DFT results

crystal	space group	system	theory	result
CdMn4S5	R-3m	(0001) in-plane biaxial strain of -0.75%	PW91	electronic DOS in a window of about ±0.2 eV centered on the Fermi energy 0.441 states/eV per atom; spin polarization P close to the Fermi level -14.56 %; maximum local spin moment 4.147 μB
Pt4S3Se5	P3m1	+4.5% shear strain between [0001] and [1-100]	DFT (LDA)	electronic DOS in a window of about ±0.4 eV centered on the Fermi energy 0.235 states/eV per atom
TiV2NbSi8	Pmm2	(001) in-plane biaxial strain of +1%	DFT (r2SCAN)	average volume per atom 13.9 Å^3/atom
6H-SiC	P63mc	starting from P63mc structure 1	MEAM (force field)	energy relative to the R3m phase 0.52 meV/atom
Hg2ZnS2Se	P3m1	-	PW91	formation energy from the elements -0.35 eV atom⁻¹
MnFe7B4	Cmm2	(001) in-plane biaxial strain of +2.4%	revTPSS	total magnetic moment per atom 1.30 μB/atom
GeCO4	F-43m	-	DFT (PBEsol)	calculated energy gap 3.07 eV
PtS2	Pa-3	-	DFT (PBE)	electronic DOS in a window of about ±0.4 eV centered on the Fermi energy 0.642 states/eV per atom
Cd2FeClBr5	P3m1	(0001) in-plane biaxial strain of -1.5%	DFT (LDA)	electronic DOS in a window of about ±0.2 eV centered on the Fermi energy 0.576 states/eV per atom; spin polarization P close to the Fermi level -100 %; maximum local spin moment 3.350 μB
W4MoCAs4	P3m1	-	DFT (PBE)	electronic DOS in a window of about ±0.2 eV centered on the Fermi energy 0.488 states/eV per atom
Au5Pd3Sn8	P-3m1	(0001) in-plane biaxial strain of -1.5%	DFT (r2SCAN)	average volume per atom 21.4 Å^3/atom
Mg3CdF8	C2/m	on the lattice of Mg3ZnF8	WC	calculated minimum direct band gap 5.333 eV
HfZrNi2Al2	Amm2	-1% biaxial strain in the (001) plane	DFT (PBEsol)	cell parameter a 6.792 angstrom; unit cell dimension b 11.71 angstrom; lattice constant c 6.886 angstrom; ρ_calc 8.024 g/cm3; ⟨dNN⟩ 2.533 angstrom; min. Zr–1NN distance 2.648 angstrom
In2GeSiO7	Cm	+1.2% biaxial strain in the (010) plane	PBE0@PBE	calculated minimum direct band gap 4.630 eV
ZrTaC2	P4/mmm	shear strain of +6.75% between the [001] and [110] directions	DFT (PBE)	electronic DOS in a window of about ±0.2 eV centered on the Fermi energy 0.286 states/eV per atom; mean Fermi speed 7.358 10⁵ m/s; E(ε) − E(0) 29.49 meV/atom; τ 11.90 GPa
Eu2Ru5Si9	I4/mmm	-	PBE+U	formation energy from the elements -0.33 eV atom⁻¹